[PET-OMAD-S (machine-learned potential)] Ba₃SrS₄ (Pm3̄m): energy of mixing from SrS and BaS in the Fm-3m structure = 23.70 meV/atom